First-principles data

## MnPdAgIn (F-43m)
r2SCAN meta-GGA results
net magnetic moment μ: 1.11 Bohr magnetons per atom

## BiSbS3 (C2, No. 5), +3.6% biaxial (100) strain at constant perpendicular cell length
HSE06 hybrid DFT results
calculated direct band gap: 2.144 eV

## SnGe3Se4 (Pm), +0.75% uniaxial strain along [010]
rev-vdW-DF2 results
volume per atom: 24.6 A^3/atom

## Ga5AlN6 (P3m1, No. 156)
DFT (PBEsol) results
hole effective mass (harmonic mean over directions): 0.525 m_e

## InGa2As3 (Imm2, No. 44)
HSE06 hybrid DFT results
calculated band-gap energy: 0.94 eV

## InAl2Sb2As (P3m1, No. 156), at a pressure of 6 GPa
WC results
calculated direct band gap: 0.509 eV

## CaVAsO6 (Cm), +1% biaxial strain in the (001) plane, other dimensions held
DFT-LDA results
remark: doubtful
hole effective mass (harmonic mean over directions): 6.503 m_e

## In2GaN3 (P3m1), -1.5% biaxial strain in the (0001) plane
GFN1-xTB (tight binding) results
volume per atom: 15.4 A^3/atom